Simulation summary

Task: estimate the r2SCAN result for neutral $\mathrm{V_{O}}$ in galaxite (MnAl$_2$O$_4$) (28-atom supercell).
Answer: net μ$_{spin}$ per cell 0.000 Bohr magnetons and max. atomic spin moment m$_s$ 4.459 Bohr magnetons

Q: What does PBE+D3 give for N substituting for O (site 3 of 6) in MgZn5O6 (space group P3m1) (16.7% N)?
A: The net μ$_{spin}$ per cell is 0.976 Bohr magnetons and the max. atomic spin moment m$_s$ is 0.879 Bohr magnetons.

Task: estimate the PBE result for a neutral N vacancy (next to 3 Ge) in Ge3Si3N8 (space group R3) (28-atom cell).
Answer: net μ$_{spin}$ per cell 0.938 Bohr magnetons and max. atomic spin moment m$_s$ 0.114 Bohr magnetons

Q: What does PBEsol give for neutral $\mathrm{V_{Li}}$ (next to 8 Li) in beta-Li$_3$Sb (32-atom supercell) (remark: doubtful: the moment doesn't fit the electron count, so bands are partly filled on this k-mesh)?
A: The net μ$_{spin}$ per cell is 0.625 Bohr magnetons and the max. atomic spin moment m$_s$ is 0.034 Bohr magnetons.

Task: estimate the PBE result for $\mathrm{Cl_{O}}$ (4-fold site) in M'-YTaO$_4$ (space group P2/c, monoclinic) (1 in every 16 substituted).
Answer: net μ$_{spin}$ per cell 1 Bohr magnetons

Task: estimate the r2SCAN result for $\mathrm{Co_{Pt}}$ (4-fold site) in LiPt$_2$S$_3$ (space group R-3m, rhombohedral) (x_Co = 25%).
Answer: net μ$_{spin}$ per cell 1 Bohr magnetons and max. atomic spin moment m$_s$ 1.093 Bohr magnetons

Q: What does HSE06 give for Cu substituting for Mg in MgMnMo2N4 (space group P-3m1) (1 in 4) (remark: doubtful)?
A: The net μ$_{spin}$ per cell is 19 Bohr magnetons.

Q: What does LDA give for neutral $\mathrm{V_{P}}$ in Na$_3$Sc$_3$Ag$_6$As$_4$P$_2$ (space group P321, trigonal) (36-atom supercell) (remark: doubtful: the moment doesn't fit the electron count, so bands are partly filled on this k-mesh)?
A: The net μ$_{spin}$ per cell is 0.530 Bohr magnetons and the max. atomic spin moment m$_s$ is 0.053 Bohr magnetons.

Task: estimate the r2SCAN result for neutral $\mathrm{V_{Mg}}$ in wurtzite MgTe (space group P6$_3$mc, hexagonal) (36-atom supercell).
Answer: net μ$_{spin}$ per cell 2 Bohr magnetons and max. atomic spin moment m$_s$ 0.230 Bohr magnetons

Task: estimate the PBE result for neutral $\mathrm{V_{Hf}}$ (site 1 of 3) in Hf$_3$ZrO$_8$ (space group P1, triclinic) (24-atom supercell).
Answer: net μ$_{spin}$ per cell 4 Bohr magnetons and max. atomic spin moment m$_s$ 0.624 Bohr magnetons

Task: estimate the WC result for neutral $\mathrm{V_{B}}$ (site 2 of 2) in AlB$_5$N$_6$ (space group P31m, trigonal) (36-atom supercell).
Answer: net μ$_{spin}$ per cell 3 Bohr magnetons and max. atomic spin moment m$_s$ 0.543 Bohr magnetons

Q: What does PBEsol give for Sb substituting for Si in SiO2 (space group Fddd) (1 in 12)?
A: The net μ$_{spin}$ per cell is 1 Bohr magnetons and the max. atomic spin moment m$_s$ is 0.191 Bohr magnetons.

Task: estimate the PBE result for $\mathrm{Al_{Ge}}$ in Ge$_2$SiN$_4$ (space group I-42d, tetragonal) (1 in every 8 substituted).
Answer: net μ$_{spin}$ per cell 1 Bohr magnetons and max. atomic spin moment m$_s$ 0.101 Bohr magnetons

Q: What does PBE give for neutral $\mathrm{V_{B}}$ in wurtzite BP (36-atom supercell) (remark: doubtful: the moment doesn't fit the electron count, so bands are partly filled on this k-mesh)?
A: The net μ$_{spin}$ per cell is 0.621 Bohr magnetons and the max. atomic spin moment m$_s$ is 0.190 Bohr magnetons.

Q: What does PBE give for neutral $\mathrm{V_{P}}$ in a sheet of Cu$_2$WP$_2$Cl$_2$ (28-atom supercell)?
A: The net μ$_{spin}$ per cell is 0.998 Bohr magnetons and the max. atomic spin moment m$_s$ is 0.534 Bohr magnetons.

Task: estimate the LDA result for $\mathrm{Sb_{Si}}$ in willemite-II Si$_3$N$_4$ (space group I-43d, cubic) (1 in every 12 substituted) (remark: doubtful).
Answer: net μ$_{spin}$ per cell 0.153 Bohr magnetons and max. atomic spin moment m$_s$ 0.018 Bohr magnetons

Task: estimate the HSE06 result for $\mathrm{Cu_{Li}}$ in LiCo$_2$O$_4$ (space group Imma, orthorhombic) (1 in every 4 substituted).
Answer: net μ$_{spin}$ per cell 0.000 Bohr magnetons and max. atomic spin moment m$_s$ 2.972 Bohr magnetons

Q: What does LDA+U give for $\mathrm{Co_{Cr}}$ in CuCrGe$_2$O$_6$ (space group R3, rhombohedral) (1 in every 4 substituted)?
A: The net μ$_{spin}$ per cell is 13 Bohr magnetons and the max. atomic spin moment m$_s$ is 2.980 Bohr magnetons.

Task: estimate the r2SCAN result for Sb substituting for Te in BiTeCl (space group P63mc) (under +4.5% of biaxial strain in the (0001) plane (on the ordered crystal's own axes), 25% Sb) (remark: doubtful).
Answer: net μ$_{spin}$ per cell 0.255 Bohr magnetons and max. atomic spin moment m$_s$ 0.065 Bohr magnetons

Q: What does LAK give for a vanadium-for-Hf substitution (site 1 of 2) in Hf$_2$Si$_3$C$_5$ (space group Cm, monoclinic) (1 in every 6 substituted)?
A: The net μ$_{spin}$ per cell is 1 Bohr magnetons and the max. atomic spin moment m$_s$ is 0.569 Bohr magnetons.

Q: What does WC give for neutral $\mathrm{V_{Ge}}$ (site 2 of 2) in GeSi$_2$N$_4$ (space group Pm, monoclinic) (28-atom supercell)?
A: The net μ$_{spin}$ per cell is 4 Bohr magnetons and the max. atomic spin moment m$_s$ is 0.885 Bohr magnetons.

Q: What does r2SCAN give for Sn substituting for Bi in a sheet of BiSbS3 (1 in 4) (remark: doubtful: the moment doesn't fit the electron count, so bands are partly filled on this k-mesh)?
A: The net μ$_{spin}$ per cell is 0.778 Bohr magnetons and the max. atomic spin moment m$_s$ is 0.173 Bohr magnetons.

Q: What does r2SCAN give for $\mathrm{Bi_{Si}}$ in HfSiN$_2$O (space group P2$_1$, monoclinic) (1 in every 6 substituted)?
A: The net μ$_{spin}$ per cell is 1 Bohr magnetons and the max. atomic spin moment m$_s$ is 0.271 Bohr magnetons.

Q: What does r2SCAN give for neutral $\mathrm{Te_{Ge}}$ (next to 6 Te) in SnGe$_2$SeTe$_2$ (space group P3m1, trigonal) (24-atom supercell) (remark: doubtful: the moment doesn't fit the electron count, so bands are partly filled on this k-mesh)?
A: The net μ$_{spin}$ per cell is 1.667 Bohr magnetons and the max. atomic spin moment m$_s$ is 0.429 Bohr magnetons.

Q: What does PBEsol give for $\mathrm{Al_{Si}}$ in ZnSiO$_3$ (space group R32, rhombohedral) (x_Al = 12.5%) (remark: doubtful)?
A: The net μ$_{spin}$ per cell is 0.186 Bohr magnetons and the max. atomic spin moment m$_s$ is 0.011 Bohr magnetons.

Q: What does PBE give for $\mathrm{Cu_{Zn}}$ (site 2 of 2) in Zn$_2$InAl$_3$O$_8$ (space group Cm, monoclinic) (1 in every 4 substituted)?
A: The net μ$_{spin}$ per cell is 1 Bohr magnetons and the max. atomic spin moment m$_s$ is 0.570 Bohr magnetons.

Q: What does PBEsol give for F substituting for O (site 1 of 4) in Mg4TiSiO8 (space group P3m1) (12.5% F)?
A: The net μ$_{spin}$ per cell is 0.987 Bohr magnetons and the max. atomic spin moment m$_s$ is 0.810 Bohr magnetons.

Q: What does rev-vdW-DF2 give for $\mathrm{Cl_{Te}}$ (site 1 of 7) in Mo$_4$STe$_7$ (space group P3m1, trigonal) (x_Cl = 4.76%) (remark: doubtful)?
A: The net μ$_{spin}$ per cell is 0.099 Bohr magnetons and the max. atomic spin moment m$_s$ is 0.032 Bohr magnetons.

Q: What does PW91 give for neutral $\mathrm{V_{Ge}}$ (site 1 of 5) in SiGe$_5$N$_8$ (space group Pm, monoclinic) (28-atom supercell)?
A: The net μ$_{spin}$ per cell is 4 Bohr magnetons and the max. atomic spin moment m$_s$ is 0.376 Bohr magnetons.

Q: What does vdW-DF2 give for $\mathrm{As_{S}}$ in Be$_5$O$_4$S (space group R3m, rhombohedral) (1 in every 4 substituted) (remark: doubtful)?
A: The net μ$_{spin}$ per cell is 0.000 Bohr magnetons and the max. atomic spin moment m$_s$ is 0.000 Bohr magnetons.

Q: What does PBEsol give for $\mathrm{Hf_{Ta}}$ in Li$_2$TaNbO$_6$ (space group R3, rhombohedral) (1 in every 4 substituted) (remark: doubtful)?
A: The net μ$_{spin}$ per cell is 0.999 Bohr magnetons and the max. atomic spin moment m$_s$ is 0.096 Bohr magnetons.

Q: What does PW91 give for neutral $\mathrm{V_{Ga}}$ (site 1 of 2) in Ga$_2$AlN$_3$ (space group P3m1, trigonal) (24-atom supercell)?
A: The net μ$_{spin}$ per cell is 3 Bohr magnetons and the max. atomic spin moment m$_s$ is 0.632 Bohr magnetons.